1. initially bare Ge(100), with buckled dimers (p(2×2)), then modified (added O: 3.1 per nm²), recoil ejection of O from the surface, kick along the outward normal to the O atom, which has 2 O-Ge bonds to the surface and lies 0.13 Å below the highest atom, 1.28 nm² cell at 0 K, one trajectory after a recoil of 7.963 eV: r²SCAN molecular dynamics atomic-sphere magnetic moment of the O at t = 5.55 fs 0.00 μ_B, atomic-sphere magnetic moment of the O at t = 11.51 fs 0.00 μ_B, atomic-sphere magnetic moment of the O at t = 17.35 fs 0.00 μ_B, atomic-sphere magnetic moment of the O at t = 26.32 fs 0.80 μ_B, atomic-sphere magnetic moment of the O at t = 37.54 fs 1.13 μ_B, atomic-sphere magnetic moment of the O at t = 50.85 fs 1.21 μ_B